{"formula": "wurtzite aluminum nitride", "sg": "P63mc", "case": "Pt incorporated on the Al sublattice (PtAl), charge -2, spin 1/2, about C1 symmetry, nucleus: N with 3 Al at 1.80 to 1.85 Å and 1 Pt at 2.18 Å, 2.18 Å from the atom with the most spin", "xc": "r2SCAN on HSE06 geometries", "remark": "in a test radical the isotropic part was over 25% off the all-electron value", "a_iso(¹⁴N) [MHz]": 13.7, "nitrogen-14 anisotropic hyperfine parameter (A∥ − a)/2 [MHz]": 5.44}
{"formula": "wurtzite GaN", "sg": "P63mc", "case": "As on N's site next to Ca on Ga's site, charge +2, spin 1/2, about C1 symmetry, nucleus: N with 3 Ga at 1.89 to 1.94 Å and 1 Ca at 2.17 Å, 3.13 Å from the atom with the most spin", "xc": "PBEsol on HSE06 geometries", "a_iso(¹⁴N) [MHz]": 6.69, "nitrogen-14 anisotropic hyperfine parameter (A∥ − a)/2 [MHz]": 4.51, "¹⁴N quadrupole coupling constant e²qQ/h [MHz]": -2.23, "net spin within the atom's Voronoi cell [electrons]": 0.092}
{"formula": "zinc-blende boron nitride", "case": "Mg–Mg defect pair (MgB–MgB), charge 0, spin 1, about C2v symmetry, nucleus: N with 4 B at 1.53 to 1.58 Å, 4.83 Å from the atom with the most spin, mean of 2 alike", "xc": "DD-PBE0 on HSE06 geometries", "remark": "probably depends on the cell's size", "a_iso(¹⁴N) [MHz]": 2.02, "nitrogen-14 anisotropic hyperfine parameter (A∥ − a)/2 [MHz]": 1.88, "¹⁴N quadrupole coupling constant e²qQ/h [MHz]": 0.27, "net spin within the atom's Voronoi cell [electrons]": 0.060}